AlInPSb [R3m, No. 160], uniaxially strained by +2% along [11$\bar{2}$0], zero transverse strain / PBE / lowest zone-center optical phonon frequency (negative if imaginary): 52.23 cm⁻¹
GeSiO4 [Cmmm], at 3 GPa / PBEsol (remark: without LO-TO splitting) / highest-frequency Γ mode without LO–TO splitting: 886 cm⁻¹
LuLaSn6 [P4/mmm] / PBE / mean atomic volume: 26.8 Å3/atom
AgCu$_{3}$O$_{2}$ (silver copper oxide) [Cmce, No. 64], (001)-plane biaxial strain: -1% / LDA / mean atomic volume: 13.2 Å3/atom